{"formula": "3C-SiC", "sg": "F-43m", "case": "Se incorporated on the C sublattice (SeC), charge +1, 1 unpaired electron, no free-carrier scattering, 1e20 defects/cm³", "xc": "r2SCAN + T-matrix and Boltzmann transport", "remark": "this method missed its lab check on dopants that give free carriers; the defect's scattering is probably a little low; leaves out scattering by the defect's spin or reorientation; sensitive to a small gap between the defect's levels", "mean phonon-defect scattering rate from the force-constant change alone (2 THz) [ns⁻¹]": 0.044, "mean phonon-defect scattering rate from the force-constant change alone (3 THz) [ns⁻¹]": 0.28, "mean phonon-defect scattering rate from the force-constant change alone (4 THz) [ns⁻¹]": 1.2, "mean phonon-defect scattering rate from the force-constant change alone (6 THz) [ns⁻¹]": 13, "mean phonon-defect scattering rate from the force-constant change alone (8 THz) [ns⁻¹]": 130, "mean phonon-defect scattering rate from the force-constant change alone (12 THz) [ns⁻¹]": 73}
{"formula": "cubic diamond (C)", "case": "substitutional Sb (SbC), neutral, 1 unpaired electron, 1e20 defects/cm³", "xc": "HSE06 (partly with r2SCAN force constants) + T-matrix and Boltzmann transport", "remark": "the same calculation in r2SCAN missed its lab check; leaves out scattering by the defect's spin or reorientation; rough, as its electronic state depends on the k-points; the force constants are rough", "mean phonon-defect scattering rate from the force-constant change alone (4 THz) [ns⁻¹]": 0.75, "mean phonon-defect scattering rate from the force-constant change alone (6 THz) [ns⁻¹]": 4.3, "mean phonon-defect scattering rate from the force-constant change alone (8 THz) [ns⁻¹]": 18, "mean phonon-defect scattering rate from the force-constant change alone (12 THz) [ns⁻¹]": 220, "mean phonon-defect scattering rate from the force-constant change alone (16 THz) [ns⁻¹]": 200, "mean phonon-defect scattering rate from the force-constant change alone (24 THz) [ns⁻¹]": 130}
{"formula": "corundum-type Ga2O3", "case": "Zn incorporated on the Ga sublattice (ZnGa), charge -1, no free-carrier scattering, 1e20 defects/cm³", "xc": "PBEsol (partly with r2SCAN force constants) + T-matrix and Boltzmann transport", "remark": "the same calculation in r2SCAN missed its lab check on dopants that give free carriers; the defect's scattering is probably a little low", "mean phonon-defect scattering rate from the force-constant change alone (1.5 THz) [ns⁻¹]": 0.17, "mean phonon-defect scattering rate from the force-constant change alone (2 THz) [ns⁻¹]": 0.59, "mean phonon-defect scattering rate from the force-constant change alone (3 THz) [ns⁻¹]": 7.6, "mean phonon-defect scattering rate from the force-constant change alone (4 THz) [ns⁻¹]": 25, "mean phonon-defect scattering rate from the force-constant change alone (6 THz) [ns⁻¹]": 33, "mean phonon-defect scattering rate from the force-constant change alone (8 THz) [ns⁻¹]": 69}
{"formula": "rhombohedral GaInZnO4", "sg": "R3m", "case": "Ta incorporated on the In sublattice (TaIn), ordered model, charge +2, no free-carrier scattering, 1e20 defects/cm³", "xc": "r2SCAN + T-matrix and Boltzmann transport", "remark": "this method missed its lab check on dopants that give free carriers; the defect's scattering is probably a little low; the real, disordered material conducts heat much less well", "mean phonon-defect scattering rate from the force-constant change alone (0.5 THz) [ns⁻¹]": 0.015, "mean phonon-defect scattering rate from the force-constant change alone (1 THz) [ns⁻¹]": 0.20, "mean phonon-defect scattering rate from the force-constant change alone (1.5 THz) [ns⁻¹]": 1.3, "mean phonon-defect scattering rate from the force-constant change alone (2 THz) [ns⁻¹]": 36, "mean phonon-defect scattering rate from the force-constant change alone (3 THz) [ns⁻¹]": 52, "mean phonon-defect scattering rate from the force-constant change alone (4 THz) [ns⁻¹]": 74}